Pb3Bi2Se6 [R-3m]
functional: PBEsol
remark: doubtful: it includes the strain energy of another functional's geometry
heat of formation: -0.5 eV atom⁻¹